DFT results

Task: estimate the DFT-PBEsol result for Sn2Ge2SSe3 [R3m] (under uniaxial strain of -0.75% in the [11-20] direction) (remark: doubtful: it relaxed to a cell whose proportions differ from the given one's by over 8%).
Answer: volume 23.3 Å³ per atom

Q: What does LAK give for ordered Sc0.25Al0.75N [Amm2] (under 4 GPa pressure)?
A: The volume is 11.3 Å³ per atom.